First-principles data

Formula; Space group; Case; Theory; Remark; Top optical phonon [cm-1]
PdPbF6; R-3, no. 148; -; PBEsol; without LO-TO splitting; 546
LaAuO2; R-3m; -; revPBE0; without LO-TO splitting; 631
BaAgAuF6; C2, no. 5; +4.5% shear strain between [001] and [010]; r2SCAN; without LO-TO splitting; 600
SrPbWO6; P312, no. 149; -; PBEsol; without LO-TO splitting; 751